First-principles data

- SiO2 (amorphous, 4.1 surface OH per nm²), surface O atom (bonded to Si, and to S of the adsorbate; accepting an H bond from O; 0.9 Å below the adsorbate-free surface's top heavy atom) beside reacted SO2 (inserted into a surface Si-O bond), 0.69 nm⁻² coverage: r2SCAN on r2SCAN+rVV10 geometries (remark: one small patch, and a learned potential made the glass; the surface is metastable, as it has a lower form; other products may be lower) ground-state Bader charge of O -1.42 e, Bader charge of O with the core hole (hole charge included) -0.83 e
- Al2O3 (amorphous, 7.2 surface OH per nm²), surface O atom (bonded to H and Al, and to Si of the adsorbate; 0.1 Å below the adsorbate-free surface's top heavy atom) beside intact adsorbed Si2Cl6, 0.90 nm⁻² coverage: r2SCAN on r2SCAN+rVV10 geometries (remark: one small patch, and a learned potential made the glass; the surface is metastable, as it has a lower form; a bond of the surface opens) ground-state Bader charge of O -1.50 e, Bader charge of O with the core hole (hole charge included) -1.11 e
- monoclinic HfO2 (space group No. 14), Sn dopant on a Hf site, in the q = 0 charge state: r2SCAN 2-atom average of the O net atomic charge (Bader) at 2.0 Å from the defect center -1.29 e, 3-atom average of the O net atomic charge (Bader) at 2.1 Å from the defect center -1.32 e, Bader charge of one O atom 2.2 Å from the defect center -1.34 e, Bader charge of one O atom 2.4 Å from the defect center -1.34 e, Bader charge of one Hf atom 3.3 Å from the defect center 2.65 e, 3-atom average of the Hf net atomic charge (Bader) at 3.4 Å from the defect center 2.65 e